RuPt5 (space group C2/m), at 16 GPa by PBEsol => compression modulus 380 GPa